formula; symmetry; theory; remark; result
Na3Ca3AlSb4; P63mc; HSE; -; "optical dielectric constant 7.78; refr. index 2.79; birefringence 0.133; sub-bandgap reflectance 0.223; electronic polarizability 54.0 Å³ per formula unit"
K2Na3P3O10; C2/c; r²SCAN; -; "optical dielectric constant 2.25; ionic part of the relative permittivity 4.00; refr. index 1.50; birefringence 0.022; sub-bandgap reflectance 0.040; electronic polarizability 17.8 Å³ per formula unit"
MnMoTeO6; P21212; r2SCAN+U+rVV10 and HSE06; -; "optical dielectric constant 4.33; ionic part of the relative permittivity 12.8; refr. index 2.08; birefringence 0.235; sub-bandgap reflectance 0.123; electronic polarizability 15.1 Å³ per formula unit"
GdCu3Fe4O12; Im-3; r2SCAN+U and HSE06; -; "optical dielectric constant 7.74; ionic part of the relative permittivity 17.0; refr. index 2.78; birefringence 0.000; sub-bandgap reflectance 0.222; electronic polarizability 33.2 Å³ per formula unit"
Fe2SeS3; Pm; HSE; -; "optical dielectric constant 11.0; refr. index 3.32; birefringence 0.439; sub-bandgap reflectance 0.288; electronic polarizability 15.7 Å³ per formula unit"
ZnPtTeO6; P-31c; r²SCAN; -; "optical dielectric constant 5.22; ionic part of the relative permittivity 7.01; refr. index 2.29; birefringence 0.410; sub-bandgap reflectance 0.153; electronic polarizability 14.2 Å³ per formula unit"
CuAuIn2S4; Fmm2; r²SCAN; -; "optical dielectric constant 7.58; ionic part of the relative permittivity 4.06; refr. index 2.75; birefringence 0.262; sub-bandgap reflectance 0.218; electronic polarizability 29.9 Å³ per formula unit"
CrH2P3O10; P21/c; HSE; -; "optical dielectric constant 2.58; refr. index 1.61; birefringence 0.008; sub-bandgap reflectance 0.054; electronic polarizability 15.1 Å³ per formula unit"
BaAu2GeSe2S2; C2; r2SCAN and r2SCAN+rVV10; -; "optical dielectric constant 6.79; ionic part of the relative permittivity 5.82; refr. index 2.61; birefringence 0.299; sub-bandgap reflectance 0.198; electronic polarizability 32.9 Å³ per formula unit"
CaBiO3; P21/c; r²SCAN; has imaginary modes; "optical dielectric constant 6.32; refr. index 2.51; birefringence 0.145; sub-bandgap reflectance 0.185; electronic polarizability 11.0 Å³ per formula unit; highest polar LO phonon frequency 582 cm^-1"
Co4B6O13; I-43m; HSE; -; "optical dielectric constant 3.18; refr. index 1.78; birefringence 0.000; sub-bandgap reflectance 0.079; electronic polarizability 21.1 Å³ per formula unit"
SrCu2O2; I41/amd; HSE; -; "optical dielectric constant 4.75; refr. index 2.18; birefringence 0.044; sub-bandgap reflectance 0.137; electronic polarizability 9.67 Å³ per formula unit"